1. HCOOH on CH₂CHCH₂/Rh(211) at a precoverage of 2.8 CH₂CHCH₂/nm², 1.07 nm² of surface per periodic cell: rev-vdW-DF2 nearest surface Rh distance from adsorbate O 2.17 angstrom, r_max(O–C), adsorbate-internal bonds 1.31 angstrom, adsorbate C–H bond length 1.10 angstrom, adsorbate O–H bond length 1.03 angstrom